First-principles data

When a (10-11) slab of rhombohedral Cr$_{2}$C$_{3}$N$_{6}$ (R-3c, #167) (terminated by N over CN) is calculated with r2SCAN, the μ$_{loc}$ (topmost Cr atoms) is 2.37 Bohr magnetons.

When the (001) surface of Ni2Te3O8 (C2/c) (ending in O over Te) is calculated with r²SCAN+U, the μ$_{loc}$ (topmost Ni atoms) is 1.66 Bohr magnetons.

We ran r2SCAN on a (20-1) slab of monoclinic Fe$_{2}$Zr$_{2}$Hf$_{3}$ (C2/m, #12) (terminated by a half layer of Zr over Hf) and found that its μ$_{loc}$ (topmost Fe atoms) is 0.85 Bohr magnetons.

When a (10-12) slab of trigonal RuScBiO$_{6}$ (P-31c, #163) (terminated by 2 O over O) is calculated with r2SCAN, the μ$_{loc}$ (topmost Ru atoms) is 0.43 Bohr magnetons.